{"compound": "VNi3Pd2", "space_group": "Cmmm, No. 65", "method": "DFT (r2SCAN)", "average Bader volume per V atom [Å³]": 9.2, "average Bader volume per Ni atom [Å³]": 11.4, "average Bader volume per Pd atom [Å³]": 15.2}
{"compound": "HgAlF5", "space_group": "Immm", "method": "DFT (r2SCAN)", "average Bader volume per Hg atom [Å³]": 18.2, "average Bader volume per Al atom [Å³]": 3.0, "average Bader volume per F atom [Å³]": 14.9}